compound; space group; theory; valence-band effective DOS at 300 K [cm^-3]; ΔE to next VB (same spin) [eV]; absolute energy difference between the majority- and minority-spin VBMs [eV]
tetragonal Cs2NpBr2Cl4; I4/mmm, No. 139; r²SCAN+rVV10; 5.8e+20; 0.00; 0.84
cubic Cu2MgO4; Fd-3m, No. 227; r2SCAN; 5.5e+20; 0.00; 0.60
monoclinic Sr2CeNpN4; P2/m, No. 10; r2SCAN; 2.1e+19; 0.17; 1.19
Rb2MoF7; Pmn21; r²SCAN+U; 1e+21; 0.00; 2.29
monoclinic MnCrTeO6; C2/c, No. 15; r²SCAN+U; 3.2e+20; 0.01; 0.97
monoclinic CsBa2PuO6; P21/c, No. 14; r2SCAN; 3.3e+19; 0.07; 0.12
hexagonal Cs2MnH6; P63mc, No. 186; r2SCAN; 1e+21; 0.00; 0.09
rhombohedral Na4PaU3N8; R-3m, No. 166; r2SCAN; 4.1e+20; 0.15; 0.17
triclinic C4H17MnN3O10S; P-1, No. 2; r²SCAN+U+rVV10; 2.8e+20; 0.22; 0.57
triclinic BiFe2SnO6; P1, No. 1; r²SCAN+U; 5.9e+20; 0.76; 0.69
monoclinic Na2AgGdBr6; C2, No. 5; r²SCAN+rVV10; 1.6e+20; 0.26; 0.02
Li2CaMnCl6; R3; r²SCAN+U; 8.6e+20; 0.00; 0.70